DFT results

formula & case & functional & remark & effective correlation energy U (charge -2) [eV] & effective correlation energy U (charge -3) [eV] \\
\hline
a Si vacancy near the interface of SiO2 on 4H-SiC(1-100) & 3.8 Å into the 4H-SiC from interface 2, at a site bonded to 4 C & r2SCAN & one site in one model; the same calculation in HSE06 missed its lab check & 0.50 & 0.45 \\